Simulation summary

orthorhombic HfSi in Pnma, orthorhombic, N interstitial defect paired with a vacancy on the Hf sublattice (N_i–V_Hf)
functional: PBEsol + defect scattering theory
remark: not checked against measurements; only the initial slope, as a whole at.% may add far less; spin-orbit coupling would change it
residual resistivity in the dilute limit (averaged over directions): 117 μΩ cm per at.%

cubic Al2La in Fd-3m, cubic, C interstitial defect paired with a vacancy on the Al sublattice (C_i–V_Al)
functional: LAK + defect scattering theory
remark: not checked against measurements; probably only metastable against splitting into two defects
residual resistivity in the dilute limit: 52.0 μΩ cm per at.%

cubic Ni3Si in Pm-3m, cubic, N interstitial defect paired with a vacancy on the Ni sublattice (N_i–V_Ni)
functional: r2SCAN + defect scattering theory
remark: not checked against measurements; may not be converged with the cell's size
residual resistivity in the dilute limit: 64.6 μΩ cm per at.%

Al3Ni in Pnma, interstitial O next to a vacancy of Ni
functional: RPBE + defect scattering theory
remark: not checked against measurements
residual resistivity in the dilute limit (averaged over directions): 36.7 μΩ cm per at.%

orthorhombic SiY in Cmcm, orthorhombic, off-center Cl on the Y site
functional: LAK + defect scattering theory
remark: not checked against measurements
residual resistivity in the dilute limit (averaged over directions): 90.3 μΩ cm per at.%

orthorhombic AlCu3 in Pmmn, orthorhombic, O interstitial defect paired with a vacancy on the Al sublattice (O_i–V_Al), with the a axis shorter than b
functional: r2SCAN + defect scattering theory
remark: not checked against measurements; only metastable, as the same atoms are lower as a pair
residual resistivity in the dilute limit (averaged over directions): 15.5 μΩ cm per at.%
residual resistivity in the dilute limit (along a): 12.2 μΩ cm per at.%
residual resistivity in the dilute limit (along b): 17.2 μΩ cm per at.%
residual resistivity in the dilute limit (along c): 17.2 μΩ cm per at.%

cubic AlLi in Fd-3m, cubic, rearranged defect that replaces one Al with C
functional: LAK + defect scattering theory
remark: not checked against measurements; may depend on the cell's size; may not be converged with the cell's size
residual resistivity in the dilute limit: 494 μΩ cm per at.%

tetragonal Al2Cu in I4/mcm, tetragonal, F interstitial defect paired with a vacancy on the Cu sublattice (F_i–V_Cu), in a hole beside the vacant site
functional: LAK + defect scattering theory
remark: not checked against measurements; another form has nearly the same energy
residual resistivity in the dilute limit (averaged over directions): 7.87 μΩ cm per at.%

RhSi in Pnma, added P atom, having taken the site of one Si, which it pushed off
functional: LAK + defect scattering theory
remark: not checked against measurements; only the initial slope, as a whole at.% may add far less; less reliable, as a host atom has left its site; may depend on the cell's size; probably only metastable against splitting into two defects; may not be converged with the cell's size
residual resistivity in the dilute limit (averaged over directions): 225 μΩ cm per at.%

Ti5Si3 in P63/mcm, interstitial O next to a vacancy of Ti, vacancy on the 6g Ti site
functional: PBEsol + defect scattering theory
remark: not checked against measurements; only the initial slope, as a whole at.% may add far less
residual resistivity in the dilute limit (averaged over directions): 75.0 μΩ cm per at.%

cubic AlPt in P213, cubic, O at a vacancy of Pt near Pt on Al's site
functional: r2SCAN + defect scattering theory
remark: not checked against measurements; only the initial slope, as a whole at.% may add far less
residual resistivity in the dilute limit: 202 μΩ cm per at.%

cubic Ag in Fm-3m, cubic, H interstitial defect paired with a monovacancy (H_i–V_Ag)
functional: RPBE + defect scattering theory
residual resistivity in the dilute limit: 4.17 μΩ cm per at.%